DFT results

clean copper (111) surface, H2O adsorbed on a full inhibitor layer of 1-hexyne (bound by BuCCH → C6H9* + ½ H2; 6.1 per nm²), 1.48 nm² surface unit cell, gas-phase pressure of 10 Pa / transition-state theory on rev-vdW-DF2//r2SCAN+rVV10 (remark: r2SCAN+rVV10 missed its lab check on layers' densities and losses; includes a rearrangement of the surface) / log10 of the equilibrium fractional coverage of the molecular (non-dissociated) precursor state at 250 °C, ignoring its reactions: -11.3
α-cristobalite SiO<sub>2</sub>(101) slab terminated by single silanols at a coverage of 4.9 nm⁻², HfCl4 adsorbed on a full inhibitor layer of (dimethylamino)trimethylsilane (bound by SiMe3(NMe2) + H* → SiC3H9* + C2H7N; 2.5 per nm²), 1.63 nm² surface unit cell, gas-phase pressure of 10 Pa / transition-state theory on ωB97M-V//r2SCAN+rVV10 (remark: not checked against measurements; with estimated vibrations) / log10 of the equilibrium fractional coverage of the molecular (non-dissociated) precursor state at 250 °C, ignoring its reactions: -9.4
clean platinum (111) surface, bis(2,4-dimethylpentadienyl)ruthenium adsorbed, 1.07 nm² surface unit cell, gas-phase pressure of 10 Pa / transition-state theory on optB88-vdW//r2SCAN+rVV10 (remark: not checked against measurements; its electronic state is in doubt; the adsorbed molecule has a nearly broken bond) / log10 of the equilibrium fractional coverage of the molecular (non-dissociated) precursor state at 250 °C, ignoring its reactions: 0.0
hydroxylated m-ZrO<sub>2</sub>(-111) surface (4.5 bridging OH/nm²), tetrakis(dimethylamido)zirconium adsorbed on a full inhibitor layer of butanethiol (bound by BuSH + OH* → C4H9S* + H2O; 3.0 per nm²), less one molecule per cell,, 1.33 nm² surface unit cell, gas-phase pressure of 10 Pa / transition-state theory on rev-vdW-DF2//r2SCAN+rVV10 (remark: not checked against measurements; it binds more strongly between the inhibitors; with estimated vibrations) / log10 of the equilibrium fractional coverage of the molecular (non-dissociated) precursor state at 250 °C, ignoring its reactions: -11.1
Si(100)-(2×1) surface with one NH<sub>2</sub> and one H per dimer and all NH<sub>2</sub> groups aligned on one side of the row, bis(cyclopentadienyl)ruthenium adsorbed, 1.18 nm² surface unit cell, gas-phase pressure of 10 Pa / transition-state theory on ωB97M-V//r2SCAN+rVV10 (remark: not checked against measurements) / log10 of the equilibrium fractional coverage of the molecular (non-dissociated) precursor state at 250 °C, ignoring its reactions: -6.2
(0001) face of ruthenium with atomic oxygen adsorbed in one of every four hcp hollows (2×2 periodicity), MoO2Cl2 adsorbed on a full inhibitor layer of butanethiol (bound by BuSH → C4H9S* + ½ H2; 5.7 per nm²), less one molecule per cell,, 1.76 nm² surface unit cell, gas-phase pressure of 10 Pa / transition-state theory on rev-vdW-DF2//r2SCAN+rVV10 (remark: not checked against measurements; it binds more strongly between the inhibitors; rates may be too high at low temperature; the reference layer relaxed to a lower form; with estimated vibrations) / log10 of the equilibrium fractional coverage of the molecular (non-dissociated) precursor state at 400 °C, ignoring its reactions: -9.7
Si0.5Ge0.5(100)-(2×1), with one H on each dimer atom, bis(cyclopentadienyl)ruthenium adsorbed, 1.22 nm² cell, gas at 10 Pa / transition-state theory on rev-vdW-DF2//r2SCAN+rVV10 (remark: not checked against measurements; one random arrangement of the alloy) / log10 of the equilibrium fractional coverage of the molecular (non-dissociated) precursor state at 250 °C, ignoring its reactions: -8.0
bare Mo(110), (cyclopentadienyl)indium adsorbed on a full inhibitor layer of butanethiol (bound by BuSH → C4H9S* + ½ H2; 5.9 per nm²), 1.54 nm² cell, gas at 10 Pa / transition-state theory on optB88-vdW//r2SCAN+rVV10 (remark: not checked against measurements; with estimated vibrations) / log10 of the equilibrium fractional coverage of the molecular (non-dissociated) precursor state at 250 °C, ignoring its reactions: -9.4